Calculated properties

Q: What does r²SCAN molecular dynamics give for the recoil ejection of SiHCl2 from the surface of Si(100)-(2×1):H surface (initially one H per dimer atom) with HCl added at a coverage of 2.5 nm⁻² (kick along the outward normal to the group SiHCl2 as a whole, which has 1 Si-Si bond to the surface and whose Si lies 1.08 Å below the highest atom, 1.18 nm² cell at 0 K, one trajectory after a recoil of 4.356 eV)?
A: The vertical displacement of SiHCl2 at 18.39 fs is 0.520 Å, the vertical displacement of SiHCl2 at 38.19 fs is 1.01 Å, the vertical displacement of SiHCl2 at 62.39 fs is 1.5 Å, the vertical displacement of SiHCl2 at 95.39 fs is 2.01 Å and the vertical displacement of SiHCl2 at 152.59 fs is 2.51 Å.